DFT results

compound; symmetry; experiment; method; result
Hf2MnCo5B2; P4/mbm; -; r²SCAN; "density 10.69 g/cc; E_compound − E_competing phases -2 meV per atom; cohesion energy 5.68 eV/atom; D(EF) 0.27 per eV per atom"
VBO4; P2/c; -; r²SCAN+U; "density 2.94 g/cc; E_compound − E_competing phases 10 meV per atom"
CaCr3O4; Pm-3n; -; r²SCAN+U; "density 4.73 g/cc; E_compound − E_competing phases 109 meV per atom"
NaHoF4; P4/nbm; -; r²SCAN0; "density 5.72 g/cc; E_compound − E_competing phases 21 meV per atom"
LaMg3Pd2; P6/mmm; -; r²SCAN; "density 5.52 g/cc; E_compound − E_competing phases 50 meV per atom; cohesion energy 3.43 eV/atom; D(EF) 0.50 per eV per atom"
NbSiTe; P4/nmm; -; r²SCAN+rVV10; "density 6.55 g/cc; E_compound − E_competing phases 28 meV per atom; cohesion energy 5.26 eV/atom; D(EF) 0.43 per eV per atom"
Sr6Tl2Ga9Al6Ge31; R32; -; r²SCAN; "density 5.29 g/cc; E_compound − E_competing phases 55 meV per atom; cohesion energy 3.58 eV/atom; D(EF) 0.23 per eV per atom"
Cu3BSe4; I-42m; -; HSE; density 5.73 g/cc
ZrBeSi; Pnma; ZrBeSi (filled NiAs type, P63/mmc): density 4.95 g/cm³ (X-ray diffraction); r²SCAN; "density 4.96 g/cc; cohesion energy 5.40 eV/atom; D(EF) 0.21 per eV per atom"
trirutile MgTa2O6; -; -; r²SCAN; "density 7.81 g/cc; E_compound − E_competing phases 6 meV per atom; cohesion energy 6.99 eV/atom"
CaScGe; Pnma; -; r²SCAN; "density 3.58 g/cc; E_compound − E_competing phases 79 meV per atom; cohesion energy 4.03 eV/atom; D(EF) 0.60 per eV per atom"
Sc7TiN8; Fm-3m; -; r²SCAN; "density 4.46 g/cc; E_compound − E_competing phases 1 meV per atom; cohesion energy 6.59 eV/atom; D(EF) 0.12 per eV per atom"
ScZr2B4C; R-3m; -; r²SCAN; "density 5.36 g/cc; E_compound − E_competing phases 35 meV per atom; cohesion energy 6.93 eV/atom; D(EF) 0.19 per eV per atom"
Mn3As; Cmcm; -; r²SCAN; "density 6.51 g/cc; E_compound − E_competing phases -2 meV per atom; cohesion energy 3.41 eV/atom; D(EF) 0.57 per eV per atom"
MnPtO4; Pnc2; -; r²SCAN+U; density 8.76 g/cc
KCuHgSiTe4; P31; -; r²SCAN; "density 5.46 g/cc; E_compound − E_competing phases 28 meV per atom; cohesion energy 2.75 eV/atom"
Sr7YO8; Fm-3m; -; r²SCAN+rVV10; "density 5.25 g/cc; E_compound − E_competing phases 50 meV per atom; cohesion energy 5.59 eV/atom; D(EF) 0.15 per eV per atom"
ScC; Pmmn; ScC (Fm-3m): density 3.59 g/cm³; GGA-PBEsol; "density 3.88 g/cc; D(EF) 0.38 per eV per atom"
ScAsS; P-3m1; -; r²SCAN; "density 3.71 g/cc; E_compound − E_competing phases 427 meV per atom; cohesion energy 4.43 eV/atom; D(EF) 0.65 per eV per atom"
TiSiO4; Cmc21; -; r²SCAN; "density 3.50 g/cc; E_compound − E_competing phases 139 meV per atom; cohesion energy 6.49 eV/atom"
Li2Cd3SiTe6; P1; -; r²SCAN; "density 5.14 g/cc; E_compound − E_competing phases 30 meV per atom; cohesion energy 2.64 eV/atom"
ZnTiN2; Pna21; -; r²SCAN; "density 4.89 g/cc; E_compound − E_competing phases -57 meV per atom; cohesion energy 4.99 eV/atom"
BePt4S5; I-4m2; -; r²SCAN; "density 8.85 g/cc; E_compound − E_competing phases 6 meV per atom; cohesion energy 4.80 eV/atom"
DyCu4In3O8; R-3m; -; r²SCAN+U; "density 6.53 g/cc; E_compound − E_competing phases 34 meV per atom"